Computed values

Task: estimate the optB88-vdW//rev-vdW-DF2 result for Mo–OH bond cleavage in adsorbed Mo(OH), giving Mo* + OH*, on Mo(110) (remark: this method puts whole depositions too far uphill).
Answer: reaction energy for separately adsorbed reactants and products -0.37 eV

Q: What does HSE06-D3(BJ)//r²SCAN+rVV10 give for the reaction [C4H9O3P]H* + RuO4 → [C4H9O3P]ORuO2(OH)* at a full inhibitor layer of butylphosphonic acid (bound by BuPO3H2 + OH* → PC4H10O3* + H2O; 3.4 per nm²), less one molecule per cell, on a-SiO2 with a surface OH coverage of 4.1 per nm² (1.45 nm² cell) (remark: not checked against measurements; one patch of a glass that a learned potential made; the slab has a lower form)?
A: The ΔE_rxn (separated reactants → adsorbed products) is -2.08 eV.

Q: What does optB88-vdW//rev-vdW-DF2 give for the reaction SiF* → F* + Si* on Ru/Si-terminated CsCl-type RuSi(110) (remark: not checked against measurements)?
A: The reaction energy for separately adsorbed reactants and products is 0.78 eV.

Task: estimate the rev-vdW-DF2 result for the splitting of surface-bound CHC into surface-bound C2 and H on the Co/Si-terminated (100) face of CoSi already carrying 13.7 adsorbed silicon atoms per square nanometer (1.17 nm² cell) (remark: not checked against measurements; the surface itself rearranges; the layer rearranges into a higher form than its reference, and a lower one may exist).
Answer: reaction energy for separately adsorbed reactants and products 0.55 eV

Q: What does optB88-vdW//rev-vdW-DF2 give for CH3CNHCH2* dissociation to CH3CNHCH* + H* at the (0001) surface of ruthenium (remark: not checked against measurements)?
A: The reaction energy for separately adsorbed reactants and products is -0.22 eV.

Q: What does RPBE//rev-vdW-DF2 give for the reaction Ni(EtCp)2* → Ni(cyclo[C(CHCH3)CHCHCHCH])(EtCp)* + H* on Al/Ni-terminated NiAl(110) (remark: this method puts whole depositions too far uphill)?
A: The reaction energy for separately adsorbed reactants and products is 1.04 eV.

Q: What does rev-vdW-DF2 give for the dissociation of adsorbed CH2C(CH2)NCHC into adsorbed CH2C(CH2)N and CHC on the Si-terminated NiSi2(111) surface (remark: not checked against measurements)?
A: The reaction energy for separately adsorbed reactants and products is 0.50 eV.

Task: estimate the HSE06-D3(BJ)//r²SCAN+rVV10 result for the reaction [C5H7O2]* + HfCp2Me2 → Me* + [C5H7O2]Hf(C5H5)2Me* (HfCp2Me2 = bis(cyclopentadienyl)dimethylhafnium) at a full inhibitor layer of acetylacetone (enol) (bound by Hacac + OH* → C5H7O2* + H2O; 3.3 per nm²) on amorphous HfO2 with 6.7 OH per nm² (1.19 nm² cell) (remark: not checked against measurements; a product has no bond to the surface, and might desorb; one patch of a glass that a learned potential made).
Answer: ΔE_rxn (separated reactants → adsorbed products) -0.14 eV

Q: What does RPBE//rev-vdW-DF2 give for the reaction Ti(CH3CH(CH3)O)3(CH3C(CH3)O)* → Ti(CH3CH(CH3)O)3* + CH3C(CH3)O* on Si-terminated C54-TiSi2(111) (remark: this method puts whole depositions too far uphill)?
A: The reaction energy for separately adsorbed reactants and products is -0.49 eV.

Task: estimate the r²SCAN+rVV10//rev-vdW-DF2 result for loss of one F atom from adsorbed SiF3N(CH3)2 to the surface, forming SiF2N(CH3)2* and F*, on Si-terminated MoSi2(112) in the tetragonal phase (remark: not checked against measurements).
Answer: reaction energy for separately adsorbed reactants and products -1.13 eV

Q: What does RPBE//rev-vdW-DF2 give for the reaction TaH2(Cp)* → TaH(Cp)* + H* on Si-terminated TaSi2(10-12) (remark: this method puts whole depositions too far uphill; the surface itself rearranges)?
A: The reaction energy for separately adsorbed reactants and products is -0.31 eV.

Q: What does rev-vdW-DF2 give for the dissociation of adsorbed cyclo[CH(SiCl3)CHCHCHCH] into adsorbed Cp and SiCl3 on the Ni-terminated (100) surface of δ-Ni2Si (lattice parameters b < a < c) (remark: not checked against measurements)?
A: The reaction energy for separately adsorbed reactants and products is -0.71 eV.

Task: estimate the optB88-vdW//rev-vdW-DF2 result for hfac* → CF3C(O)CC(CF3)O* + H* on the Ir(111) surface (hfac: hexafluoroacetylacetonate) (remark: not checked against measurements).
Answer: reaction energy for separately adsorbed reactants and products -0.10 eV

Task: estimate the rev-vdW-DF2 result for CH2CHCH2* → CH2CHCH* + H* on Ni/Si-terminated NiSi(111) (remark: not checked against measurements).
Answer: reaction energy for separately adsorbed reactants and products 0.37 eV

Q: What does HSE06-D3(BJ)//r²SCAN+rVV10 give for the etch step (*Ge)(*Si)SiF2 + F2(g) → (*Ge)SiF3 + *SiF (F2 breaking the Si-Si back bond; once the site has reacted with 1 F2; Ge in place of one of the site's Si neighbours) on fluorine-passivated Si(100)-2×1 surface with one fluorine atom on each dimer atom (1.18 nm² cell) (remark: not checked against measurements)?
A: The E(product) − E(separated reactants) is -7.16 eV and the ΔE_r for the best of the sites examined (separated reactants to product) is -7.53 eV.

Task: estimate the rev-vdW-DF2 result for the reaction cyclo[CCHCHCHCH]* → cyclo[CCCHCHCH]* + H* on Al-terminated Al3Ti(110) (remark: not checked against measurements).
Answer: reaction energy for separately adsorbed reactants and products -0.14 eV

Q: What does rev-vdW-DF2//r²SCAN+rVV10 give for the reaction MoO2Cl2 → MoO2Cl* + Cl* at a full inhibitor layer of aniline (bound by aniline → C6H6N* + ½ H2; 2.0 per nm²) on clean W(110) (1.48 nm² cell) (remark: not checked against measurements)?
A: The ΔE_rxn (separated reactants → adsorbed products) is -4.48 eV.

Task: estimate the rev-vdW-DF2 result for loss of one Br atom from adsorbed CH3Br to the surface, forming CH3* and Br*, on Si-terminated WSi2(112) in the tetragonal phase (remark: not checked against measurements).
Answer: reaction energy for separately adsorbed reactants and products -2.37 eV

Task: estimate the r²SCAN on r²SCAN+rVV10 geometries result for the reaction Si-O + HF → Si-F + H-O of one molecule with one Si-O bond in SiOCN (amorphous, 11 at% H, model formula Si40O40N18C10H14) (at one 1.65 Å bond picked for a low transition state, with the attacked Si bonded to 1 O, 2 N and 1 C, and the leaving O to 2 Si at an angle of 121° to the bond) (remark: the same calculation in r2SCAN+rVV10 missed its lab check on reaction energies; the glass is a bond-switching model).
Answer: Δ_rE relative to the infinitely separated molecule and glass, negative if exoergic -0.20 eV

Q: What does r²SCAN+rVV10 give for the etch step (*N)3Si(NH2) + HF(g) + H2O(g) → (*N)3SiF + H2O(g) + NH3(g) (HF replacing NH2, with H2O as the proton's relay) on a-Si3N4 with 4.3 NH2/nm² and 4.3 NH/nm² (at the Si that starts bonded to N at 1.72, N at 1.75, N at 1.77 and N at 1.77 Å, whose 1.72 Å bond breaks, 1.16 nm² cell) (remark: not checked against measurements; its edge-sharing tetrahedra may be unusually reactive; one patch of a glass that a learned potential made; one site of one small amorphous model; the surface is metastable, as it has a lower form)?
A: The E(separated products) − E(separated reactants) is -1.06 eV, the E(adsorbed products) − E(separated reactants) is -2.05 eV and the desorption energy E_des of both gas-phase products is 0.99 eV.

Task: estimate the optB88-vdW//r²SCAN+rVV10 result for the reaction [CH3O]* + Ru(PhEt)(Et-chd) → [CH3O]Ru(PhEt)* + Et-chd (Ru(PhEt)(Et-chd) = (1-ethyl-1,4-cyclohexadiene)(ethylbenzene)ruthenium) at a full inhibitor layer of trimethoxy(propyl)silane (bound by Si(nPr)(OMe)3 → SiC5H13O2* + CH3O*; 1.7 per nm²) on pristine TiN(100) (1.78 nm² cell) (remark: not checked against measurements; a spectator ligand has slipped on or left its metal; the separated products may be too high).
Answer: ΔE, separated reactants → separated products 0.66 eV

Q: What does RPBE//rev-vdW-DF2 give for the reaction cyclo[CH(Si)CHCHCHCH]* → (Cp)* + Si* on Si-terminated MnP-type RhSi(011) (axes b < a < c) (remark: not checked against measurements)?
A: The reaction energy for separately adsorbed reactants and products is -0.18 eV.

Q: What does RPBE//rev-vdW-DF2 give for the reaction Al(Me-amd)(CH3)2* → Al(Me-amd)(CH3)* + CH3* on Al-terminated θ-CuAl2(001) (Me-amd: N,N'-dimethylacetamidinate) (remark: this method puts whole depositions too far uphill)?
A: The reaction energy for separately adsorbed reactants and products is -0.34 eV.

Q: What does RPBE//rev-vdW-DF2 give for (CH3)2NNH2* dissociation to CH3N(CH2)NH2* + H* at the (111) surface of copper (remark: not checked against measurements)?
A: The reaction energy for separately adsorbed reactants and products is 0.77 eV.

Task: estimate the rev-vdW-DF2 result for HCN* → CN* + H* on Al/Ir-terminated IrAl(110) (remark: not checked against measurements).
Answer: reaction energy for separately adsorbed reactants and products -0.41 eV

Task: estimate the r²SCAN+rVV10 result for the reaction C (second layer) + Si (top layer) → C (top layer) + Si (second layer) (direct exchange between the top two layers; the two bonded atoms swap places directly, with no adatom or vacancy to help) on clean strained Si(001)-(2×1), ε_∥ = −3.0% (2.22 nm² cell) (remark: not checked against measurements; a bare dimer is flat rather than buckled in some state).
Answer: reaction energy (negative = exothermic) -0.14 eV and ΔE_r to the product at the lowest-energy site found -0.30 eV

Q: What does optB88-vdW//rev-vdW-DF2 give for I atom transfer from adsorbed AlBr2I to the Al-terminated Al3Ta(110) surface, leaving AlBr2* (remark: this method puts whole depositions too far uphill)?
A: The reaction energy for separately adsorbed reactants and products is 0.28 eV.

Q: What does r²SCAN+rVV10//rev-vdW-DF2 give for the reaction C2* → 2 C* on Si-terminated ZrSi2(021) (axes c < a < b) (remark: not checked against measurements)?
A: The reaction energy for separately adsorbed reactants and products is -0.58 eV.

Task: estimate the r²SCAN+rVV10//rev-vdW-DF2 result for the decomposition step of surface-bound cyclic CH2CH2CH2CH2CH2CH2CHCH to cyclic CH2CH2CH2CHCH2CH2CHCH plus adsorbed H on Rh(211) (remark: not checked against measurements; the slab's lower magnetic state isn't used).
Answer: reaction energy for separately adsorbed reactants and products -0.10 eV

Task: estimate the r²SCAN on r²SCAN+rVV10 geometries result for the reaction Si-N + HBr → Si-Br + H-N of one molecule with one Si-N bond in hydrogenated amorphous silicon carbonitride (SiCN:H) with 39% H (modelled as Si36N22C28H54) (mean over 3 typical bonds) (remark: the same calculation in r2SCAN+rVV10 missed its lab check on reaction energies; the glass is a bond-switching model; many such bonds gave no path).
Answer: Δ_rE relative to the infinitely separated molecule and glass, negative if exoergic -0.01 eV

Q: What does optB88-vdW//rev-vdW-DF2 give for the reaction CH2NCH2* → CH2NCH* + H* on Al/Co-terminated CoAl(110) (remark: not checked against measurements)?
A: The reaction energy for separately adsorbed reactants and products is -0.12 eV.

Q: What does rev-vdW-DF2//r²SCAN+rVV10 give for the reaction SiMe2(NMe2)2 → SiMe2(NMe2)* + NMe2* (with further changes of bonds; SiMe2(NMe2)2 = bis(dimethylamino)dimethylsilane) on OH-covered Cu2O(100) (5.6 bridging OH per nm²), a model for native Cu oxide (1.43 nm² cell) (remark: not checked against measurements; other bonds change too)?
A: The ΔE_rxn (separated reactants → adsorbed products) is -1.43 eV.